Calculated properties

a (010)-oriented orthorhombic Cd3Se2Te surface (Fdd2) (6.6 Å slab) was studied in HSE06, where its mean NN distance equals 2.637 Å, its height difference between the highest and lowest nuclei in the film equals 5.012 Å and its minimum interatomic distance equals 2.589 Å.
A neutral Si vacancy defect (Vac_Si) (next to 2 Ge and 2 Si) in tetragonal ordered Ge0.625Si0.375 (P-4m2) (32 atoms/cell) was studied in GFN1-xTB (tight binding), where its computed E_LUMO − E_HOMO equals 0.000 eV.